DFT results

Task: estimate the r2SCAN meta-GGA result for Sc4SiN3 (P63/mmc).
Answer: width of the energy window where the principal components of Re ε differ in sign 0.00 eV, C*ab 8, CIELAB lightness 68, a* value 7, b* value 4 and minimum ħω_p over polarizations 1.48 eV

Q: What does r2SCAN+rVV10 give for titanyl nitrate (P21/m)?
A: The mean atomic volume is 12.0 Å^3/atom.

Task: estimate the HSE06 hybrid DFT result for Rb4TlZr7Ti4Nb7O42 (P1).
Answer: theoretical energy band gap 4.89 eV

Q: What does r2SCAN meta-GGA give for the (20-21) SiBCP surface (P3m1) (remark: may be polar)?
A: The surface energy per unit area is 2.58 J/m^2.